{"formula": "tetragonal Pb2ZrTiO6(110) [perovskite (100)]/tetragonal LaOF(001) stack", "xc": "r²SCAN+rVV10 with HSE06 band edges", "conduction-band offset (Pb2ZrTiO6 minus LaOF) [eV]": -3.14}
{"formula": "rhombohedral GeSb2Te4(0001)/cubic Cs2TeCl6(111) stack", "xc": "r²SCAN+rVV10 with HSE06 band edges", "remark": "this method missed its lab check", "conduction-band offset (GeSb2Te4 minus Cs2TeCl6) [eV]": -0.97}
{"formula": "triclinic HfZrO4(001) [baddeleyite (001)]/eulytite-type Bi4Ge3O12(100) stack", "xc": "r²SCAN+rVV10 with HSE06 band edges", "remark": "this method missed its lab check", "conduction-band offset (HfZrO4 minus Bi4Ge3O12) [eV]": 0.29}
{"formula": "P42/nmc ZrO2(001) on I4/mmm Bi2O2Te(112)", "xc": "r²SCAN+rVV10 with HSE06 band edges", "conduction-band offset (ZrO2 minus Bi2O2Te) [eV]": 1.64}
{"formula": "orthorhombic GeAsSe(001)/cubic Ca3BiN(100) stack", "xc": "r²SCAN+rVV10 with HSE06 band edges", "remark": "this method missed its lab check", "conduction-band offset (GeAsSe minus Ca3BiN) [eV]": -0.12}
{"formula": "Pnma BiF3(100) on R-3m KPrO2(0001)", "xc": "r²SCAN+rVV10 with HSE06 band edges", "remark": "4f levels left out; this method missed its lab check", "conduction-band offset (BiF3 minus KPrO2) [eV]": -2.35}
{"formula": "tetragonal ZrO2(101)/rhombohedral Bi2Te2S(0001) stack", "xc": "r²SCAN+rVV10 with HSE06 band edges", "remark": "this method missed its lab check", "conduction-band offset (ZrO2 minus Bi2Te2S) [eV]": 2.92}
{"formula": "F-43m CdTe(110) on P21/m Bi2In4S9(001)", "xc": "r²SCAN+rVV10 with HSE06 band edges", "remark": "this method missed its lab check", "conduction-band offset (CdTe minus Bi2In4S9) [eV]": 0.16}